Simulation summary

The (40-1) surface of BaTeI [C2/m] was studied in rev-vdW-DF2, where its surface energy σ equals 0.24 J m-2.